1. ordered MgSn0.5Si0.5P2 [I-4, #82]: PBEsol mh* (harmonic average over directions) 0.426 mₑ, polycrystalline shear modulus in the Voigt-Reuss-Hill approximation 28.86 GPa, aggregate Young's modulus Y (VRH) 75.79 GPa, elastic stiffness constant C11 99.76 GPa, elastic stiffness constant C12 51.15 GPa
2. Bi2S2Se [R3m, #160]: LDA (remark: doubtful: the gap is so narrow that the bands may be inverted) mh* (harmonic average over directions) 0.308 mₑ
3. MgSnTe2 [P3m1, #156]: WC mh* (harmonic average over directions) 0.573 mₑ
4. NaKAuP [Ama2]: LDA mh* (harmonic average over directions) 0.662 mₑ
5. Cd2SnSe3S [Cm]: r2SCAN (remark: doubtful) mh* (harmonic average over directions) 0.466 mₑ
6. HfPtS3Se [Cm]: optB88-vdW (remark: doubtful: the gap is so narrow that the bands may be inverted) mh* (harmonic average over directions) 0.487 mₑ
7. ZnC4H4Se3S [P1, #1]: PBEsol (remark: doubtful) mh* (harmonic average over directions) 2.045 mₑ
8. RbSe3Br [R3m]: LDA (remark: doubtful) mh* (harmonic average over directions) 2.386 mₑ
9. TlSeS [P21/c, #14]: r2SCAN mh* (harmonic average over directions) 0.468 mₑ
10. Cd6Zn2SSe7 [P3m1]: r2SCAN mh* (harmonic average over directions) 0.339 mₑ
11. Cu2GaBTe4 [I-4, #82]: PBEsol+D3(BJ) mh* (harmonic average over directions) 0.189 mₑ
12. ordered Cd0.25Hg0.25Zn0.5S [P3m1, #156]: r2SCAN mh* (harmonic average over directions) 0.402 mₑ
13. Sn3SeS5 [R3, #146]: SCAN+rVV10 mh* (harmonic average over directions) 1.030 mₑ
14. CsH2PO3S [Cm]: r2SCAN (remark: doubtful) mh* (harmonic average over directions) 4.832 mₑ
15. ScInN2 [P4/nmm]: MS-PBEl mh* (harmonic average over directions) 0.485 mₑ
16. ordered Mg0.4Hg0.4Zn0.2S [I-4m2, #119]: r2SCAN mh* (harmonic average over directions) 0.465 mₑ
17. Rb2SrSnS4 [I-42m, #121]: LDA+SOC (remark: doubtful) mh* (harmonic average over directions) 0.854 mₑ
18. KLaO2 [R3m, #160]: r2SCAN (remark: doubtful) mh* (harmonic average over directions) 2.815 mₑ
19. Ba2Sn3O8 [C2/m, #12]: r²SCAN+D3(BJ)-ATM mh* (harmonic average over directions) 2.125 mₑ
20. ordered CsMgAuSe0.5S1.5 [Cm, #8]: TASK (remark: doubtful) mh* (harmonic average over directions) 0.588 mₑ
21. Ba3Mg3Sb2AsH3 [R3, #146]: PBEsol mh* (harmonic average over directions) 0.435 mₑ, polycrystalline shear modulus in the Voigt-Reuss-Hill approximation 26.25 GPa, aggregate Young's modulus Y (VRH) 63.71 GPa, elastic stiffness constant C11 94.92 GPa, elastic stiffness constant C12 33.51 GPa
22. ZnInGaS4 [I-4, #82]: r2SCAN mh* (harmonic average over directions) 0.491 mₑ, max. Γ phonon freq. (computed cell) 348.0 cm^-1
23. Sn6SiS2O6 [R3m]: rVV10 (remark: doubtful) mh* (harmonic average over directions) 1.289 mₑ
24. ordered Ga0.25Sc0.25Al0.5N [Cm, #8]: AM05 mh* (harmonic average over directions) 0.649 mₑ
25. ordered Cd0.2Zn0.8S [R3m, #160]: PBEsol mh* (harmonic average over directions) 0.482 mₑ, polycrystalline shear modulus in the Voigt-Reuss-Hill approximation 29.57 GPa, aggregate Young's modulus Y (VRH) 78.27 GPa, elastic stiffness constant C11 119.0 GPa, elastic stiffness constant C12 51.87 GPa
26. NaAuH2 [R-3m, #166]: PBEsol+D3 (remark: doubtful) mh* (harmonic average over directions) 0.374 mₑ
27. Sr3CaCl8 [I4/mmm]: HSE12s (remark: doubtful) mh* (harmonic average over directions) 1.007 mₑ
28. MgZn3SeTe2S [Pm]: r²SCAN+rVV10 mh* (harmonic average over directions) 0.310 mₑ
29. Ga2AlNP2 [I-4m2, #119]: LDA (VWN) mh* (harmonic average over directions) 0.253 mₑ
30. Zn3Sn2SiP6 [C2, #5]: PBEsol mh* (harmonic average over directions) 0.190 mₑ
31. ordered NaSi0.5Ge0.5H3 [Pm, #6]: PBEsol mh* (harmonic average over directions) 0.754 mₑ, polycrystalline shear modulus in the Voigt-Reuss-Hill approximation 9.82 GPa, aggregate Young's modulus Y (VRH) 24.51 GPa, VRH Poisson's ratio 0.248, longitudinal acoustic velocity (polycrystalline average) 3.843 km/s
32. Na4OCl2 [I4/mmm, #139]: LDA (remark: doubtful) mh* (harmonic average over directions) 2.248 mₑ